amorphous InGaZnO4 of low density (5.24 g/cm³), H atom (neighbours Ga at 1.70 Å (which has 3 O), Ga at 1.78 Å (3 O); nearest O at 2.74 and 2.77 Å) at an O vacancy holding one H (charge +1; as H on metal; the missing O was bonded to 2 Ga and 2 Zn; nearest metals Ga at 1.8 Å, Ga at 1.9 Å, Zn at 2.6 Å, Zn at 3.3 Å and Zn at 3.6 Å) by LAK on r2SCAN geometries (remark: such values missed their lab check, which had only other elements; a learned potential made the glass) => ²H quadrupolar coupling constant (C_Q) 0.077 MHz, EFG asymmetry parameter η 0.15
clean (100) surface of TiN, reaction MoO2Cl2 → MoO2Cl2* (between the inhibitors) at a full inhibitor layer of acetylacetone (enol) (bound by Hacac → C5H7O2* + ½ H2; 3.4 per nm²), less one molecule per cell,, 1.78 nm² cell by r2SCAN+rVV10 (remark: not checked against measurements; the adsorbed precursor is ionized, so this holds only at about one per cell; the top may be a constrained point on the way into the layer) => activation barrier from the adsorbed state 0.05 eV
porous organosilicate glass (SiCOH) with a CH3:Si ratio of 2:3 (Si27C18O45H54 model), one CO2 molecule, at one cell's lowest site, centred 2.71 Å from the nearest atom of the undisturbed glass, closest contact O to H 2.76 Å by r2SCAN on r2SCAN+rVV10 geometries (remark: not checked against measurements; the glass is a bond-switching model) => binding energy of the dissolved species in the host (free gas as zero, negative if bound) -0.23 eV
α-cristobalite SiO2(101) surface with 4.9 single silanol groups per nm², N atom (in C2H8NSi; bonded to H, C and Si; accepting an H bond from O, donating an H bond to O) of the adsorbed product of the step O-SiH2(NEt2)* → O-SiH2(NHEt)* + CH2=CH2 (earlier: SiH2(NEt2)2 binds at O-H and loses NEt2 as HNEt2), coverage 0.61 per nm² by r2SCAN on r2SCAN+rVV10 geometries (remark: the product may have lower forms) => atoms-in-molecules (AIM) charge on N in the ground state -1.57 e, Q_Bader of N (final state, incl. core-hole charge) -1.35 e, change in adsorbate Bader electron population from the ground state to the core-hole state (overestimates electron transfer) 0.14
O vacancy with 2 N in place of 2 O beside it near the interface of amorphous Al2O3 on bixbyite In2O3(001), 0.0 Å into the bixbyite In2O3 from interface 1 by HISS (remark: one site in one model; includes a wider rearrangement of the stack; the same calculation in HSE06 missed its lab check) => +4/+3 transition level above the VBM of bixbyite In2O3 3.32 eV
CoCp(CO)2 adsorbed on fluorinated α-Al2O3(0001), with 15.3 bridging F per nm², coverage 0.73 per nm², intact by r2SCAN+rVV10 => shortest non-bonded adsorbate H to surface F distance 2.52 Å, largest change in cobalt-carbon bond length on adsorption 0.024 Å, largest change in C–C bond distance upon adsorption 0.013 Å
amorphous In-Ga-Zn oxide (In:Ga:Zn = 4:2:3), mean spectrum of 8 random O atoms, defect-free, quenched sample 3, 1 eV broadening, energy scale calibrated to ZnO's measured peak by LAK with a full core hole on r2SCAN geometries (remark: not checked against measurements; a learned potential made the glass) => absorption cross-section at the only O K-edge peak 0.95 Mb
gas-phase reaction In(NH2)2(NMe2) → In(NH2)(NMe2) + NH2 by ωB97M-V//PBE0-D3(BJ) (remark: not checked against measurements) => BDE at 298 K 302.9 kJ mol⁻¹, Δ_rG (298 K, 1 bar) 255 kJ mol⁻¹, Δ_rG (500 K, 1 bar) 222 kJ mol⁻¹, Δ_rG (700 K, 1 bar) 189 kJ mol⁻¹
decomposition of adsorbed RuO(C6H6) to adsorbed RuO and adsorbed C6H6 on the Ru(10-11) surface by rev-vdW-DF2 (remark: close to its periodic image, so may depend on the cell's size) => length of the breaking Ru-C bond in the transition state 2.58 Å, imaginary frequency of the transition state (magnitude, rigid slab) 77 cm⁻¹, Bader charge on the adsorbate in the transition state (net) -1.04 e, ZPE(TS) − ZPE(reactant state) -0.02 eV
unsupported 5-cation-layer (111) slab cleaved from ferroelectric o-ZrO2 (Pca21), polar axis c, with 3 H2O taken up on each face per 46 Å² cell by one-shot HSE06 on r2SCAN+rVV10 orbitals and geometries (remark: not checked against measurements; sensitive to the arrangement of H; the k-mesh can miss a band edge) => EA (bulk band edge, positive polar face) 0.87 eV, E_vac − E_CBM(bulk) at the negative polar face 2.60 eV
amorphous 4:1:1 indium-gallium-zinc oxide, O atom (bonded to 4 In; 1.81 Å from the defect) at an O vacancy holding one H (charge -1; as H on metal; the missing O was bonded to 4 In; nearest metals Ga at 1.7 Å, In at 1.7 Å, In at 1.8 Å, In at 3.2 Å and Zn at 3.6 Å) by r²SCAN (remark: not checked against measurements; a learned potential made the glass; it may ionize in a larger cell; metals trap two of the electrons, and in HSE06 such forms are almost never as stable as charge +1; without the cell's charged background, about 0.2 eV higher per unit of positive charge; with the core hole its sign may differ) => initial-state O 1s binding energy relative to the average for oxygen in the defect-free film -0.28 eV, initial-state O 1s core-level shift (CLS) from the same atom's binding energy in the pristine structure 0.07 eV
SiGe [F-43m], recoiling Si atom, bonded to 4 Ge, 144-atom cell at 0 K, kicked about 3° off [110], 38° from pointing at a bonded neighbour, on a line that passes 0.2 Å from the Si atom 3.9 Å ahead by r2SCAN molecular dynamics (remark: not checked against measurements) => displacement threshold T_d for residual damage of any type 19.7 eV, displacement threshold T_d for generating any Frenkel pair 19.7 eV
adsorbate-free Cu(110), etch step HF(g) → F (on 2 Cu) + H (on 3 Cu) (HF breaking its H-F bond), 1.08 nm² cell by r2SCAN+rVV10 => F-H separation at the saddle point (bond broken in the reaction) 1.28 Å, lower bound for the TS imaginary mode (magnitude) 1230 cm⁻¹
Si(100)-(2×1), with one Cl on each dimer atom, etch step (*O)(*Si)(*SiCl)SiCl + HCl(g) → (*Si)(*SiCl)SiCl2···*OH (HCl adding across the Si-O back bond; O inserted in one of its back bonds), 1.18 nm² cell by r2SCAN+rVV10 => Si-Cl distance at the transition state (a bond that the reaction forms) 2.56 Å, O-H distance at the transition state (a bond that the reaction forms) 1.00 Å, scissile Cl–H bond length in the transition structure 2.14 Å
bare Mo(110), reaction [CHO2]* + MoCl5 → Cl* + [CHO2]MoCl4* at a full inhibitor layer of HCOOH (bound by HCOOH → CHO2* + ½ H2; 7.2 per nm²), 1.54 nm² cell, gas at 10 Pa by transition-state theory on rev-vdW-DF2//r2SCAN+rVV10 (remark: not checked against measurements; each molecule is taken to wait as the bound ion; from a constrained structure, not a true saddle; the adsorbed precursor is ionized, so this holds only at about one per cell; the constraint may raise the top; with estimated vibrations) => activation energy for reaction out of the adsorbed state from the Arrhenius equation at 400 °C 1.13 eV, log10(k/s⁻¹) from the adsorbed state at 400 °C 3.5, log10 of the forward turnover frequency in s⁻¹ at 400 °C, neglecting the reverse reaction 0.1
Cl on O's site in amorphous Ga-Zn oxide (Ga:Zn = 2:1), charge -1, as a chloride ion, with two electrons trapped near it, with Cl bonded to Zn at 2.38 Å, Ga at 2.51 Å, Zn at 2.53 Å, Ga at 2.68 Å by r²SCAN (remark: a learned potential made the glass; in a larger cell the conduction band may take its electrons) => highest defect-mode frequency in the harmonic, fixed-host approximation 250 cm⁻¹, Bader partial charge on that chlorine -0.65 e
bixbyite indium oxide, interstitial nitrogen atom (N(i)), charge 0, spin 1/2, about C1 symmetry, nucleus: In with 6 O at 2.07 to 2.30 Å, 2.99 Å from the atom with the most spin by r2SCAN on HSE06 geometries => ¹¹⁵In nuclear quadrupole coupling constant 176 MHz, spin-up minus spin-down electron count in the atom's Voronoi cell -0.001 electrons
F-atom loss on electron ionization of gaseous WF5(NH2) (products: WF4(NH2)⁺ + F + 2 e⁻) by B2GP-PLYP-D3(BJ)//ωB97X-D3(BJ) (remark: not checked against measurements) => reaction threshold energy from thermochemistry at 0 K 12.85 eV
bare monoclinic HfO2(-111), surface Hf atom (bonded to 6 O, and to N of the adsorbate; 0.8 Å below the adsorbate-free surface's top heavy atom) beside intact adsorbed SiMe2(NMe2)2, coverage 0.76 per nm² by r2SCAN ΔSCF on r2SCAN+rVV10 geometries (remark: its lab check passed, but had no case like this; its calibration, in a metal, may not carry over; at best metastable, as a reacted form is lower; less sure for a transition metal in a compound) => Hf 4f7/2 XPS peak position on a binding-energy scale zeroed at the adsorbate-free surface's vacuum level and calibrated with one measured line 21.44 eV
dissociative electron ionisation of isolated Be(OH) (products: Be⁺, OH, 2 e⁻) by PBE0-D3(BJ)//ωB97X-D3(BJ) (remark: not checked against measurements) => reaction threshold energy from thermochemistry at 0 K 13.64 eV
the gas-phase dissociative ionization e⁻ + ZrCl(OH)3 → ZrCl(OH)2 + OH⁺ + 2 e⁻ by r2SCAN-D4//ωB97X-D3(BJ) (remark: not checked against measurements) => reaction threshold energy from thermochemistry at 0 K 18.26 eV
Ga-doped tetragonal (P42/nmc) ZrO2 with Ga on 6.25% of cation sites and compensating vacancies on 1.56% of O sites, clamped to the polar phase's (111) plane at -1% biaxial strain, in its own lowest orientation, one quasi-random Zr30Ga2O63 cell by DFT-LDA (remark: not checked against measurements) => ⟨ε_∞⟩ 5.49
the gas-phase insertion WF6 + SiCl2 → W(SiCl2F)F5 by transition-state theory with Eckart tunneling on PBE0-D3(BJ)//ωB97X-D3(BJ) (remark: the same calculation in ωB97M-V missed its lab check on rates; may be far slower at low pressure) => log₁₀ of the second-order rate constant (cm³ molecule⁻¹ s⁻¹) in the infinite-pressure limit at 100 °C -19.8, log₁₀ of the second-order rate constant (cm³ molecule⁻¹ s⁻¹) in the infinite-pressure limit at 200 °C -18.6, log₁₀ of the second-order rate constant (cm³ molecule⁻¹ s⁻¹) in the infinite-pressure limit at 300 °C -17.9, log₁₀ of the second-order rate constant (cm³ molecule⁻¹ s⁻¹) in the infinite-pressure limit at 400 °C -17.3
titanium-doped tetragonal-phase ZrO2 (P42/nmc), doping level 12.5% of cation sites, stress-free, one quasi-random Zr28Ti4O64 cell by r2SCAN+rVV10 => effective coordination number around Ti 4.8, average first-shell bond length of Ti 1.914 Å, effective coordination number around Zr 6.4, average first-shell bond length of Zr 2.138 Å, effective coordination number around O 3.0, average first-shell bond length of O 2.102 Å